First-principles data

1. the reaction Ru(dmpd)2* → Ru(dmpd)* + dmpd* on Ru(0001) precovered with 5.0 O per nm², 1.59 nm² cell, dmpd: 2,4-dimethylpentadienyl: harmonic transition-state theory on rev-vdW-DF2 (remark: this method missed its lab check on clean surfaces' barriers; any barrier to entering the layer is left out; DFT didn't follow the whole path; may be too fast, as any rise to the separated fragments isn't counted) common logarithm of the reaction probability per surface collision from the gas phase at 300 °C, layer blocking not included 0.0
2. loss of one H atom from adsorbed CH3CH(CH3)OH to the Mo(110) surface, leaving CH3C(CH3)OH* and H*, at a fluorine precoverage of 10.7 atoms per nm², lateral cell area: 1.12 nm²: harmonic transition-state theory on RPBE//rev-vdW-DF2 (remark: the layer has a lower arrangement that the search missed; the barrier may be too high, as the path starts above the reactants' lowest state; the barrier may be too low, as DFT didn't follow the whole path; any barrier to entering the layer is left out; may be too fast, as any rise to the separated fragments isn't counted) common logarithm of the reaction probability per surface collision from the gas phase at 300 °C, layer blocking not included -13.4
3. the reaction HCOOH* → HCO* + OH* on Ir(111) precovered with 1.9 (EtCp) per nm², 1.61 nm² cell: harmonic transition-state theory on r²SCAN+rVV10//rev-vdW-DF2 (remark: the same calculation in rev-vdW-DF2 missed its lab check on clean surfaces' barriers; any barrier to entering the layer is left out) common logarithm of the reaction probability per surface collision from the gas phase at 300 °C, layer blocking not included -0.3
4. CH3CH2I(ads) → C2H5(ads) + I(ads) on Rh(111) at a PF3 precoverage of 3.0 nm⁻², lateral cell area: 1.01 nm²: harmonic transition-state theory on optB88-vdW//rev-vdW-DF2 (remark: the same calculation in rev-vdW-DF2 missed its lab check on clean surfaces' barriers; any barrier to entering the layer is left out) common logarithm of the reaction probability per surface collision from the gas phase at 300 °C, layer blocking not included 0.0